According to LDA, YTaBr7Cl (P1) has an E_mix (ref. YTaCl8 and YTaBr8, both P2) of -0.412 meV atom⁻¹ and a harmonic mean of the directional hole effective masses of 1.158 m_0.